First-principles data

spinel MgIn2O4 in Fd-3m by DFT (LDA) => calculated energy gap 1.70 eV
Al2GaInO6 in Cm, monoclinic by DFT-PBEsol => hole effective mass (harmonic mean over directions) 0.949 m_0
chalcopyrite ZnGeP2 in I-42d by HSE06@PBE => calculated energy gap 1.88 eV [lab value: band gap 2.1 eV (chalcopyrite)]
Sb4Se3Te3 in C2/m by DFT (LDA) (remark: doubtful: it includes the strain energy of another functional's geometry) => formation energy from the elements -0.16 eV per atom